Simulation summary

crystal	symmetry	system	measured	method	remark	result
m-HfO2	-	S incorporated on the O sublattice next to Ca incorporated on the Hf sublattice, charge +4, at a 3-fold site of O, C1 symmetry, local vibrational mode: the highest of 3, mainly a stretch of O-S	-	RPBE at r2SCAN's lattice	its lab check passed, but had no case like this; the structure may be metastable in r2SCAN	harmonic vibrational frequency 866 1/cm
CH2CH2OH adsorbed on Ru(0001) with a precoverage of 9.8 CO nm⁻²	-	slab area 1.02 × 10⁻¹⁴ cm² per cell	-	rev-vdW-DF2	-	net atoms-in-molecules (AIM) charge of the adsorbate -0.05 e; work-function difference between the surface with and without the adsorbate -0.66 eV; highest harmonic vibrational frequency of the adsorbate 3520 1/cm
hexagonal MoP	P-6m2	free-standing 2.05 nm diameter [0001] nanowire, 73 atoms/cell, cell formula Mo37P36, 300 K, I ∥ wire axis	-	PBEsol on rescaled r2SCAN geometries	not checked against measurements; functionals differ widely on its moments; its moments gain little, and may vanish with more k-points	ballistic conductance at E − EF = -0.2 eV 21.7 G₀; ballistic conductance at E − EF = -0.1 eV 17.6 G₀; ballistic conductance at E − EF = +0.1 eV 20.3 G₀; ballistic conductance at E − EF = +0.2 eV 18.5 G₀
H2 adsorbed on the bare (111) facet of Ni	-	intact molecule, surface coverage 1.20 nm^-2	-	rev-vdW-DF2	partly dissociated, with a bond stretched by over 18%; at best metastable, as a reacted form is lower in r2SCAN+rVV10	shortest bond from adsorbate H to surface Ni 1.60 Å
gas-phase ion-pair formation e⁻ + Fe(CO)4(PMe3) → Fe(CO)4⁻ + PMe3⁺ + e⁻	-	-	-	PBE0-D3(BJ)//ωB97X-D3(BJ)	not checked against measurements; the double hybrid and the other functionals disagree	0 K thermochemical limit for the reaction 7.48 eV
clean TiN(100) slab	-	surface N atom (bonded to 5 Ti, and to Ni of the adsorbate; 0.1 Å below the adsorbate-free surface's top heavy atom) beside reacted NiCp2 (split into C5H5Ni (on N) and C5H5 (on Ti)), coverage 0.86 × 10¹⁴ cm⁻²	-	r2SCAN ΔSCF on r2SCAN+rVV10 geometries	its lab check passed, but had no case like this; other products may be lower	EB(N 1s) (EF = 0, calibrated to one experimental line) 397.44 eV; N 1s CLS relative to the substrate component 0.23 eV; initial-state component of the N 1s binding energy shift with respect to the substrate line 0.23 eV; final-state (screening) contribution to the N 1s binding energy shift from the substrate line 0.00 eV
Langmuir–Hinshelwood step ZrCpCl3* + AlI3* → ZrCpCl2* + AlClI3* on D0_23-type ZrAl3(110) with Al termination	-	-	-	harmonic transition-state theory on rev-vdW-DF2	this method missed its lab check on barriers; the saddle has no imaginary mode on a rigid slab; the saddle is mainly another motion than the bond's breaking; further bonds break past the saddle	log10 of the forward reaction rate per site in s⁻¹ at unit coverages and 200 °C 6.9; log10 of the forward reaction rate per site in s⁻¹ at unit coverages and 300 °C 8.1; log10 of the forward reaction rate per site in s⁻¹ at unit coverages and 400 °C 8.9; log10 of the reverse reaction rate per site in s⁻¹ at unit coverages and 300 °C 13.1
SiHCl3(ad) → SiCl3(ad) + H(ad) on Co/Si-terminated CoSi(100) precovered with 8.5 × 10¹⁴ Cl atoms/cm²	-	slab area 1.17 × 10⁻¹⁴ cm² per cell	-	optB88-vdW//rev-vdW-DF2	the same calculation in rev-vdW-DF2 missed its lab check on clean surfaces' barriers; the layer rearranges into a higher form than its reference, and a lower one may exist; it binds differently on the clean surface; the clean surface's value is doubtful	coverage-induced shift of the transition-state energy from its clean-surface value, both relative to the gas phase 3.04 eV
cubic Co (331) surface	Fm-3m	vicinal to (111), no surface reconstruction	Co (Fm-3m): mean surface energy = 1.95 J/m² (solid-vapour, near melting point)	DFT-PBEsol	not checked against measurements	surface energy 2.85 J m-2
amorphous In2O3	-	O atom (bonded to 3 In at 2.05 to 2.17 Å), defect-free, quenched sample 5	-	r2SCAN with semicore states	such values missed their lab check; a learned potential made the glass	¹⁷O NMR quadrupolar coupling parameter C_Q 5.32 MHz
gaseous SiCl3(dmp)	-	name: trichloro(3-dimethylaminopropyl)silane	-	G0W0@ωB97X-D3(BJ)//ωB97X-D3(BJ)	-	ionization energy of occupied level 1, counted from the highest, degenerate levels grouped 8.9 eV; ionization energy of occupied level 2, counted from the highest, degenerate levels grouped 11.2 eV; ionization energy of occupied level 3, counted from the highest, degenerate levels grouped 11.2 eV; ionization energy of occupied level 4, counted from the highest, degenerate levels grouped 11.5 eV; ionization energy of occupied level 5, counted from the highest, degenerate levels grouped 11.7 eV; ionization energy of occupied level 6, counted from the highest, degenerate levels grouped 12.3 eV
wurtzite GaN	-	Li incorporated on the Ga sublattice next to B incorporated on the Ga sublattice, total spin moment of 1 μB in the +1 charge state and 0 μB in the 0 charge state, with a metastable structure in the 0 charge state	-	DFT-HSE06	the same atoms are lower as another defect	generalised configuration coordinate offset ΔQ between the +1 and 0 charge states 4.01 amu^½ Å; maximum displacement of any atom between the q = +1 and q = 0 geometries 0.43 Å